Task: estimate the DFT (r2SCAN) result for HfNbNiSi2 (C2/m).
Answer: calculated band gap with spin-orbit coupling 0.00 eV

Q: What does r²SCAN+rVV10 give for Sn2Ge4Te7 (R-3m)?
A: The interband ε2 (0.5 eV) is 65, the interband ε2 (0.75 eV) is 22, the interband ε2 (1 eV) is 6.7, the interband ε2 (1.25 eV) is 5.3, the interband ε2 (1.5 eV) is 14 and the interband ε2 (2 eV) is 50.

Q: What does DFT (r2SCAN) give for Ba2InGa2 (C2/c)?
A: The states at the Fermi level per eV per atom of its element (Ba 5d) is 0.60, the states at the Fermi level per eV per atom of its element (In 5s) is 0.055, the states at the Fermi level per eV per atom of its element (In 5p) is 0.42, the states at the Fermi level per eV per atom of its element (Ga 4s) is 0.050 and the states at the Fermi level per eV per atom of its element (Ga 4p) is 0.55.

Q: What does DFT (r2SCAN) give for AgZn4 (Immm)?
A: The elastic constant (C44) is 64.1 GPa, the elastic constant (C55) is 32.1 GPa and the elastic constant (C66) is 23.6 GPa.